First-principles data

## monoclinic CaLa₂CeN₄ in C2/m, temperature: 600, bands: hse06, carriers: electrons, doping: 19
phonons at Γ and the response to a field (r2SCAN) results
static permittivity, as AMSET was given it: 190.6
polar phonon's effective energy: 59 meV

## triclinic K₃Pb₅ThF₁₇ in P1
r2SCAN results
net moment: 0.00 μB/atom